SiH3SiHSiH3/CoSi(100) (Co/Si termination, acac precoverage 2.6 × 10¹⁴ cm⁻²), 1.56 nm² cell, acac: acetylacetonate
functional: rev-vdW-DF2
remark: this method missed its lab check on clean surfaces
ΔEf [SiH4(g)/H2(g) reference]: -1.29 eV

V_Ge near the interface of HfO2 over SiO2 on Si0.75Ge0.25(001) biaxially strained to Si, 4.5 Å into the Si0.75Ge0.25 from interface 4, the lower (001) face of Si0.75Ge0.25 against SiO2, at a site bonded to 1 Ge + 3 Si, Fermi level at the VBM of Si0.75Ge0.25, against Ge
functional: DFT-HSE06
remark: one site in one model; not converged with the cell's size; not checked against measurements
formation energy (q = +2): 3.95 eV